First-principles data

| crystal | case | functional | length of the shortest adsorbate-to-surface In-Pd bond [Å] | length of the shortest adsorbate-to-surface C-Pd bond [Å] |
|---|---|---|---|---|
| InMe3 adsorbed on bare Pd(111) | coverage 0.95 per nm², reacted: split into InCH3 (on Pd) and 2 × CH3 (on Pd), 2 In-C bonds opened | r2SCAN+rVV10 | 2.58 | 2.03 |